DFT results

Crystal & System & Method & Remark & ¹⁷O quadrupole coupling constant (C_Q) [MHz] \\
\hline
amorphous InGaZnO4 with a low mass density of 4.75 g cm⁻³ & O atom (bonded to 2 Ga and 1 Zn at 1.82 to 2.14 Å), quenched sample no. 2, free of defects & HSE06 on r2SCAN geometries & such values missed their lab check; a learned potential made the glass & -5.65 \\
amorphous multicomponent oxide with In, Ga and Zn cations in a mole ratio of 2:1:1 & O atom (bonded to 4 In; 3.49 Å from the defect) at interstitial H (charge -1; as a hydroxyl; nearest metals Ga at 2.4 Å, In at 2.7 Å, In at 2.7 Å, In at 2.8 Å and In at 2.8 Å) & HSE06 on r2SCAN geometries & such values missed their lab check; a learned potential made the glass; metals trap two of the electrons, and in HSE06 such forms are almost never as stable as charge +1; the sign means little, as η is near 1 & 1.98 \\
amorphous multicomponent oxide with In, Ga and Zn cations in a mole ratio of 4:2:3 & O atom (bonded to 1 Ga and 3 Zn; 3.26 Å from the defect) at interstitial H (charge +1; as a hydroxyl; nearest metals Zn at 2.3 Å, Zn at 2.4 Å, In at 2.7 Å, In at 2.8 Å and Ga at 2.9 Å) & LAK on r2SCAN geometries & such values missed their lab check; a learned potential made the glass; the structure isn't a minimum in HSE06; includes a lasting rearrangement of the glass & 3.27 \\